Computed values

Within HSE06, Cu<sub>4</sub>Mg<sub>2</sub>V<sub>6</sub>O<sub>21</sub> (space group P1) is found to have a theoretical band gap of 3.36 eV. Li<sub>3</sub>VSe<sub>2</sub>S<sub>2</sub> (space group Cmm2) was studied in HSE06, where its theoretical band gap equals 2.63 eV. MgCu<sub>3</sub> (space group I4/mmm) was studied in r²SCAN, where its theoretical band gap equals 0.00 eV. Within HSE06, C18H24N2O4Pd (space group P-1) is found to have a theoretical band gap of 4.19 eV. Within HSE06, β-NiC<sub>2</sub>O<sub>4</sub> is found to have a theoretical band gap of 5.05 eV. Within HSE06, C<sub>2</sub>H<sub>4</sub>ONF (space group P-1) is found to have a theoretical band gap of 6.43 eV. TaO<sub>2</sub>(OH) (space group P1) was studied in HSE06, where its theoretical band gap equals 4.30 eV. Experimentally, TaO2(OH) (phase not stated) has an optical gap of 4.7 eV (powder, described as N-doped, UV-vis diffuse reflectance). Within HSE06, Sc<sub>5</sub>NS<sub>4</sub> (space group I4/mmm) is found to have a theoretical band gap of 0.00 eV.